First-principles data

| Compound | Symmetry | Functional | Result |
|---|---|---|---|
| KMnAuS2 | Cmme, orthorhombic | r²SCAN+rVV10 | hole mass (along c) 1.1 m_e; hole mass (along a) 1.9 m_e; hole mass (along b) 12 m_e |
| ordered Rb1.5K0.5AuAs | Pm, monoclinic | r²SCAN+rVV10 | hole mass (at 14° from [101]) 1.6 m_e; hole mass (at 12° from [10−1]) 2.9 m_e; hole mass (along b) 3.5 m_e |
| CsAgZrSeS2 | P21/m, monoclinic | r²SCAN+rVV10 | hole mass (along b) 0.35 m_e; hole mass (along [101]) 1.0 m_e; hole mass (at 9° from [10−1]) 42 m_e |
| TiV2Se4 | Fdd2 | r²SCAN | hole mass (along a) 1.9 m_e; hole mass (along c) 2.5 m_e; hole mass (along b) 2.9 m_e |
| ZnVSiO5 | P-1, triclinic | r²SCAN+U | hole mass (at 12° from [1−11]) 2.6 m_e; hole mass (at 10° from [1−1−1]) 5.7 m_e; hole mass (at 28° from [111]) 7.8 m_e |
| AgHg2InS4 | I-42m | r²SCAN+rVV10 | hole mass (in the ab plane) 0.84 m_e; hole mass (along c) 0.48 m_e |
| HgPuSnCl6 | P312 | r²SCAN+rVV10 | hole mass (in the ab plane) 2.4 m_e; hole mass (along c) 2.1 m_e |
| C6H16MgO8 | P21/c, monoclinic | r²SCAN+rVV10 | hole mass (normal to the ab plane) 6.8 m_e; hole mass (along b) 21 m_e; hole mass (along a) 32 m_e |
| scheelite-type TbCrO4 | - | r²SCAN+U | hole mass (in the ab plane) 3.5 m_e; hole mass (along c) 42 m_e |
| Na6CuF12 | R-3 | r²SCAN | hole mass (in the ab plane) 5.7 m_e; hole mass (along c) 9.7 m_e |
| MgTe2 | Pnnm, orthorhombic | r²SCAN+rVV10 | hole mass (along c) 0.26 m_e; hole mass (along a) 0.71 m_e; hole mass (along b) 2.5 m_e |
| AgNO2 | Imm2, orthorhombic | r²SCAN+rVV10 | hole mass (along c) 1.2 m_e; hole mass (along b) 1.7 m_e; hole mass (along a) 2.8 m_e |
| C2H9N4O4PS | P-1 | r²SCAN+rVV10 | hole mass (at 8° from b) 2.9 m_e; hole mass (at 8° from the normal to the bc plane) 10 m_e |
| K9Eu3Si12O32F2 | P-1, triclinic | r²SCAN | hole mass (along a) 32 m_e |
| Sr2OI2 | Ibam, orthorhombic | r²SCAN+rVV10 | hole mass (along c) 0.84 m_e; hole mass (along a) 1.4 m_e; hole mass (along b) 3.9 m_e |
| CoInTiSe3 | P21/m, monoclinic | r²SCAN | hole mass (at 3° from the normal to the bc plane) 1.4 m_e; hole mass (at 3° from c) 3.9 m_e; hole mass (along b) 5.3 m_e |